La$_{2}$Ni$_{3}$Si$_{6}$ (#65)
functional: DFT (r2SCAN)
average volume of lanthanum atoms by Bader partitioning: 20.2 Å³
average volume of nickel atoms by Bader partitioning: 14.1 Å³
average volume of silicon atoms by Bader partitioning: 16.5 Å³

K3NpSb2Se6 (C2/m)
functional: r2SCAN+rVV10
average volume of potassium atoms by Bader partitioning: 21.5 Å³
average volume of neptunium atoms by Bader partitioning: 22.6 Å³
average volume of antimony atoms by Bader partitioning: 22.6 Å³
average volume of selenium atoms by Bader partitioning: 36.7 Å³

AlGa$_{8}$ (#139)
functional: DFT (r2SCAN)
average volume of gallium atoms by Bader partitioning: 18.2 Å³
average volume of aluminum atoms by Bader partitioning: 15.1 Å³

CaLa$_{2}$O$_{6}$Pb (#146)
functional: DFT (r2SCAN)
average volume of calcium atoms by Bader partitioning: 11.4 Å³
average volume of lead atoms by Bader partitioning: 14.0 Å³
average volume of lanthanum atoms by Bader partitioning: 19.6 Å³
average volume of oxygen atoms by Bader partitioning: 15.1 Å³

F$_{7}$LiYb$_{2}$ (#35)
functional: DFT (r2SCAN)
average volume of lithium atoms by Bader partitioning: 3.6 Å³
average volume of ytterbium atoms by Bader partitioning: 11.7 Å³
average volume of fluorine atoms by Bader partitioning: 16.4 Å³

BiRb$_{2}$Te$_{4}$Y (#10)
functional: r2SCAN+rVV10
average volume of rubidium atoms by Bader partitioning: 29.9 Å³
average volume of yttrium atoms by Bader partitioning: 16.8 Å³
average volume of bismuth atoms by Bader partitioning: 26.6 Å³
average volume of tellurium atoms by Bader partitioning: 49.4 Å³

Ag$_{5}$AlAu$_{6}$ (#65)
functional: DFT (r2SCAN)
average volume of silver atoms by Bader partitioning: 15.8 Å³
average volume of gold atoms by Bader partitioning: 19.7 Å³
average volume of aluminum atoms by Bader partitioning: 8.4 Å³

CuLaOSe (#129)
functional: DFT (r2SCAN)
average volume of lanthanum atoms by Bader partitioning: 19.4 Å³
average volume of copper atoms by Bader partitioning: 13.7 Å³
average volume of oxygen atoms by Bader partitioning: 13.1 Å³
average volume of selenium atoms by Bader partitioning: 26.3 Å³

Sr3Ca2Rh2 (C2/m)
functional: DFT (r2SCAN)
average volume of strontium atoms by Bader partitioning: 26.5 Å³
average volume of calcium atoms by Bader partitioning: 21.9 Å³
average volume of rhodium atoms by Bader partitioning: 51.3 Å³

Al$_{2}$IrNb (#123)
functional: DFT (r2SCAN)
average volume of niobium atoms by Bader partitioning: 18.7 Å³
average volume of iridium atoms by Bader partitioning: 25.1 Å³
average volume of aluminum atoms by Bader partitioning: 8.2 Å³

Cl$_{8}$Hg$_{2}$KRh (#2)
functional: r2SCAN+rVV10
average volume of potassium atoms by Bader partitioning: 22.7 Å³
average volume of mercury atoms by Bader partitioning: 21.2 Å³
average volume of rhodium atoms by Bader partitioning: 12.9 Å³
average volume of chlorine atoms by Bader partitioning: 28.0 Å³

C16H17NO6 (P-1)
functional: r2SCAN+rVV10
average volume of carbon atoms by Bader partitioning: 9.2 Å³
average volume of hydrogen atoms by Bader partitioning: 6.5 Å³
average volume of oxygen atoms by Bader partitioning: 16.1 Å³
average volume of nitrogen atoms by Bader partitioning: 6.4 Å³

ScPd2InGa2 (P-3m1)
functional: DFT (r2SCAN)
average volume of scandium atoms by Bader partitioning: 10.9 Å³
average volume of palladium atoms by Bader partitioning: 20.8 Å³
average volume of indium atoms by Bader partitioning: 18.9 Å³
average volume of gallium atoms by Bader partitioning: 16.0 Å³

Co$_{7}$Y$_{2}$ (#166)
functional: DFT (r2SCAN)
average volume of yttrium atoms by Bader partitioning: 14.5 Å³
average volume of cobalt atoms by Bader partitioning: 14.4 Å³

BPt$_{2}$Tm (#180)
functional: DFT (r2SCAN)
average volume of thulium atoms by Bader partitioning: 14.0 Å³
average volume of platinum atoms by Bader partitioning: 21.3 Å³
average volume of boron atoms by Bader partitioning: 6.7 Å³

La5Zn2Sn (I4/mcm)
functional: DFT (r2SCAN)
average volume of lanthanum atoms by Bader partitioning: 28.9 Å³
average volume of zinc atoms by Bader partitioning: 30.0 Å³
average volume of tin atoms by Bader partitioning: 43.3 Å³